First-principles data

Compound & Space group & Case & Functional & Strain-induced change in total energy [meV/atom] & Shear stress τ [GPa] \\
\hline
tetragonal ZrHfO$_4$ & P$\bar{4}$m2 & [110], [001] shear strain component = +1.12% & DFT (PBE) & -0.001 & 0.009 \\